Simulation summary

Formula & Space group & System & Method & Remark & Density of states within about 0.2 eV of the Fermi level [states/eV per atom] \\
\hline
Sn₃Te & P4/mmm & (110) slab, t_film = 9.2 Å & HSE06 hybrid DFT & doubtful & 0.420 \\
WAg & Cmme & (100) slab, t_film = 6.3 Å & v2-sregTM & - & 0.574 \\